First-principles data

4H-SiC, P63mc starting geometry; non-SCC DFTB (tight binding); energy relative to the R3m structure: 2.31 meV/atom